1. amorphous InGaZnO4, O atom (neighbours Ga at 1.86 Å (which has 4 O), Zn at 1.99 Å (4 O), In at 2.14 Å (6 O); 2.71 Å from the defect) at an O vacancy (charge 0; the missing O was bonded to 3 In and 1 Zn; nearest metals In at 1.5 Å, In at 2.0 Å, In at 2.4 Å, Zn at 2.5 Å and Zn at 3.1 Å), 1 eV broadening, energy scale calibrated to ZnO's measured peak: LAK with a full core hole on r2SCAN geometries (remark: such values missed their lab check; a learned potential made the glass) onset of the O K-edge absorption (where the cross-section reaches 0.25 Mb) 531.56 eV, centroid of the O K-edge absorption (over 528 to 548 eV) 538.53 eV, peak energy of the O K-edge absorption (1st of 2 peaks) 534.3 eV, peak energy of the O K-edge absorption (2nd of 2 peaks) 538.3 eV